substitutional As at the Sc site 4.9 Å below the Al/Sc-terminated Al₃Sc(111) surface, As moves off-site on relaxation by rev-vdW-DF2 (remark: this method missed its lab check on pure metals) => energy change on replacing one scandium atom with arsenic drawn from gaseous AsH₃ less 3/2 H₂, the removed atom going to solid scandium 2.09 eV
W(110) slab with a single P-for-W substitution at 2.2 Å depth by rev-vdW-DF2 (remark: this method missed its lab check on pure metals) => energy change on replacing one tungsten atom with phosphorus drawn from gaseous PH₃ less 3/2 H₂, the removed atom going to solid tungsten 1.10 eV, seg. energy (ref. like site at depth 4.4 Å, negative favors this site) 0.19 eV
substitutional niobium on an titanium site in a-Ti₄₂C₁₇N₄₁, average over sites by RPBE on r²SCAN geometries (remark: not checked against measurements; a learned potential made the glass) => substitution energy with bulk Nb and bulk Ti as reference states 0.92 eV
substitutional Nb atom in the top layer of Mo(110) by RPBE on rescaled rev-vdW-DF2 geometries (remark: the same calculation in rev-vdW-DF2 missed its lab check on pure metals) => substitution energy E_sub (Nb on the Mo site, elemental solid reference states) -0.51 eV, seg. energy (ref. like site at depth 4.4 Å, negative favors this site) -0.12 eV
Ru(101̄0) slab with a single F-for-Ru substitution at 4.6 Å depth by BEEF-vdW on rescaled rev-vdW-DF2 geometries (remark: the same calculation in rev-vdW-DF2 missed its lab check on pure metals) => incorporation energy of F in place of Ru (F supplied by gaseous HF minus ½ H₂, displaced atom going to crystalline Ru) 4.32 eV
one magnesium atom incorporated on the aluminum sublattice of CoAl at 4.1 Å below the Al/Co-terminated (110) face by RPBE on rescaled rev-vdW-DF2 geometries (remark: the same calculation in rev-vdW-DF2 missed its lab check on pure metals) => substitution energy E_sub (Mg on the Al site, elemental solid reference states) 1.48 eV
I in place of one Si atom 5.4 Å below the Si-terminated C49-TiSi2(021) surface, axes a < c < b by r²SCAN+rVV10 on rescaled rev-vdW-DF2 geometries (remark: the same calculation in rev-vdW-DF2 missed its lab check on pure metals; the real surface would probably be partly covered by its own adatoms) => incorporation energy of I in place of Si (I supplied by gaseous HI minus ½ H₂, displaced atom going to crystalline Si) 3.68 eV
substitutional rhodium on an tungsten site in a-WSi₂, average over sites by RPBE on r²SCAN geometries (remark: not checked against measurements; a learned potential made the glass) => substitution energy with bulk Rh and bulk W as reference states -0.88 eV
Ta in place of one Si atom 1.5 Å below the Si-terminated CoSi2(111) surface by r²SCAN+rVV10 on rescaled rev-vdW-DF2 geometries (remark: the same calculation in rev-vdW-DF2 missed its lab check on pure metals; the thin clean slab is slightly more stable with its upper planes slid) => substitution energy E_sub (Ta on the Si site, elemental solid reference states) 0.60 eV, seg. energy (ref. like site at depth 6.1 Å, negative favors this site) -0.06 eV
B substituting for one W atom at a depth of 5.1 Å in Si-terminated tetragonal WSi₂(112), B moves off-site on relaxation by BEEF-vdW on rescaled rev-vdW-DF2 geometries (remark: the same calculation in rev-vdW-DF2 missed its lab check on pure metals) => energy change on replacing one tungsten atom with boron drawn from gaseous BH₃ less 3/2 H₂, the removed atom going to solid tungsten 3.71 eV
B in place of one Rh atom 1.2 Å below the Rh(110) surface, B relaxes off the site by r²SCAN+rVV10 on rescaled rev-vdW-DF2 geometries (remark: the same calculation in rev-vdW-DF2 missed its lab check on pure metals) => energy change on replacing one rhodium atom with boron drawn from gaseous BH₃ less 3/2 H₂, the removed atom going to solid rhodium -1.09 eV, seg. energy (ref. like site at depth 5.2 Å, negative favors this site) -1.01 eV
substitutional rhodium on an ruthenium site in a-Ru₇₀Ta₃₀, average over sites by PBEsol on r²SCAN geometries (remark: not checked against measurements; a learned potential made the glass) => substitution energy with bulk Rh and bulk Ru as reference states -0.30 eV
S in place of one Co atom in the top plane of the ferromagnetic Co(0001) surface by BEEF-vdW on rescaled rev-vdW-DF2 geometries (remark: the same calculation in rev-vdW-DF2 missed its lab check on pure metals) => substitution energy with S referenced to gas-phase H₂S minus H₂ and Co to ferromagnetic bulk Co -0.94 eV, seg. energy (ref. like site at depth 4.0 Å, negative favors this site) -1.75 eV
one Br atom filling a single Nb vacancy 3.3 Å beneath the Si-terminated (101̄2) facet of NbSi₂, Br moves off-site on relaxation by BEEF-vdW on rescaled rev-vdW-DF2 geometries (remark: the same calculation in rev-vdW-DF2 missed its lab check on pure metals; a host atom moved far off its site; metastable, as a structure with a displaced host atom lies over 1 eV lower) => incorporation energy of Br in place of Nb (Br supplied by gaseous HBr minus ½ H₂, displaced atom going to crystalline Nb) 5.71 eV
one I atom filling a single Si vacancy 2.1 Å beneath the Sc-terminated (010) facet of ScSi, axes c < a < b by rev-vdW-DF2 (remark: this method missed its lab check on pure metals) => incorporation energy of I in place of Si (I supplied by gaseous HI minus ½ H₂, displaced atom going to crystalline Si) 1.54 eV, seg. energy (ref. like site at depth 5.4 Å, negative favors this site) -0.37 eV
Sn in place of one Ta atom 4.0 Å below the Al-terminated Al3Ta(110) surface, Sn relaxes off the site by rev-vdW-DF2 (remark: this method missed its lab check on pure metals) => formation energy of substitutional Sn on the Ta site (relative to bulk solid α-Sn and Ta) 2.66 eV
Si in place of one Ir atom in the top plane of the Ir(111) surface by rev-vdW-DF2 (remark: this method missed its lab check on pure metals) => substitution energy E_sub (Si on the Ir site, elemental solid reference states) -1.05 eV, seg. energy (ref. like site at depth 4.4 Å, negative favors this site) -0.86 eV
single Hf_Si defect 4.5 Å beneath the Si-terminated IrSi(011) surface, cell edges b₀ < a₀ < c₀ by BEEF-vdW on rescaled rev-vdW-DF2 geometries (remark: the same calculation in rev-vdW-DF2 missed its lab check on pure metals; a whole plane shifted sideways, so it may depend on the slab's size) => substitution energy E_sub (Hf on the Si site, elemental solid reference states) 0.47 eV
Al(111) slab with a single P-for-Al substitution at 4.7 Å depth by BEEF-vdW on rescaled rev-vdW-DF2 geometries (remark: the same calculation in rev-vdW-DF2 missed its lab check on pure metals) => energy change on replacing one aluminum atom with phosphorus drawn from gaseous PH₃ less 3/2 H₂, the removed atom going to solid aluminum 0.37 eV
Zr substituting for one Mo atom at a depth of 3.1 Å in Si-terminated tetragonal MoSi₂(112) by r²SCAN+rVV10 on rescaled rev-vdW-DF2 geometries (remark: the same calculation in rev-vdW-DF2 missed its lab check on pure metals) => substitution energy E_sub (Zr on the Mo site, elemental solid reference states) 0.86 eV, seg. energy (ref. like site at depth 5.0 Å, negative favors this site) -0.55 eV
Hf in place of one Al atom 2.1 Å below the Al/Ni-terminated NiAl(110) surface by RPBE on rescaled rev-vdW-DF2 geometries (remark: the same calculation in rev-vdW-DF2 missed its lab check on pure metals) => substitution energy E_sub (Hf on the Al site, elemental solid reference states) 0.50 eV, seg. energy (ref. like site at depth 4.2 Å, negative favors this site) -0.25 eV
B in place of one Ru atom 4.3 Å below the Al-terminated RuAl(100) surface, B relaxes off the site by rev-vdW-DF2 (remark: this method missed its lab check on pure metals) => energy change on replacing one ruthenium atom with boron drawn from gaseous BH₃ less 3/2 H₂, the removed atom going to solid ruthenium 1.14 eV
substitutional rhodium on an ruthenium site in a-Ru₅₀Ti₅₀, average over sites by PBEsol on r²SCAN geometries (remark: not checked against measurements; a learned potential made the glass) => substitution energy with bulk Rh and bulk Ru as reference states -0.49 eV
one Ag atom filling a single Ta vacancy 3.3 Å beneath the Si-terminated (101̄2) facet of TaSi₂ by r²SCAN+rVV10 on rescaled rev-vdW-DF2 geometries (remark: the same calculation in rev-vdW-DF2 missed its lab check on pure metals) => substitution energy E_sub (Ag on the Ta site, elemental solid reference states) 3.61 eV, seg. energy (ref. like site at depth 4.2 Å, negative favors this site) -0.46 eV